r2SCAN+rVV10 predicts that the reaction Si-O + NH3 → Si-NH2 + H-O of one molecule with one Si-O bond in CaMgSi2O6 (amorphous) (final state for a typical Si–O bond (1.68 Å), Si coordinated by 4 O, leaving O coordinated by 2 Si and 1 Ca, angles to the bond 89° and 124°) (remark: a learned potential made the glass; other bonds change too) has a net Bader charge of the silicon atom under attack of 3.18 e, a Bader charge on the leaving O atom of -1.47 e, a Bader charge on the N atom of the molecule of -1.67 e and a Bader effective charge of the H atom that undergoes transfer of 0.62 e.